compound & symmetry & functional & average distance from the Rh site to its 12 nearest neighbors [Å] \\
\hline
TaWRu4Rh2 & C2/m & DFT-r2SCAN & 2.722 \\
intermetallic RhAl & P2/m, no. 10 & DFT-r2SCAN & 2.714 \\